Computed values

first intermediate in the aqueous cleavage of the Si-N bond of Si(NH2)(OH)2-N(SiH3)2 (a cluster model of silicon nitride) by OH⁻ with N(CH3)4⁺, 3 further explicit waters, etchant at 1 mol/L, its parts already together, associative path; at this point: adduct
functional: B3LYP-D4/C-PCM
Si-N distance (bond to the leaving group): 1.782 Å